Calculated properties

Sr$_3$Ge$_2$O$_7$ (space group I4/mmm, tetragonal)
functional: r²SCAN
compression modulus: 152 GPa

SrLaO$_2$(O$_2$) (space group Cm, monoclinic)
functional: r²SCAN
enthalpy of formation: -2.53 eV atom⁻¹